Computed values

aqueous cleavage of the Si-H bond of Si(OH)-H on an edge of a ten-atom cage cut from silicon and capped with H, as on a (100) face (a cluster model of silicon) by OH⁻, 3 extra explicit H2O, [etchant] = 1 M, associative pathway
functional: ωB97M-V/SMD//B3LYP-D4
remark: this method missed its lab check
ΔEel(separated reactants → reactant complex): -89.8 kJ mol⁻¹
electronic energy of transition state 1 (silicon–oxygen bond formation) referenced to the infinitely separated reactants: -30.8 kJ mol⁻¹
ΔEel(separated reactants → intermediate adduct): -76.1 kJ mol⁻¹
electronic energy of the second transition state relative to the separated reactants (Si-H breaks and 2 H transfers): -21.5 kJ/mol
electronic energy of the exit-channel complex relative to the separated-reactant asymptote: -134.0 kJ mol⁻¹

incoming O atom adsorbed on Mo(110) with 1.7 C6H6 per nm² already on the surface, cell cross-section 1.75 nm^2
functional: optB88-vdW//rev-vdW-DF2
remark: the same calculation in rev-vdW-DF2 missed its lab check on clean surfaces; the clean surface's cell may differ in width
change in E_ads with respect to the pristine surface (positive = less strongly bound): -0.04 eV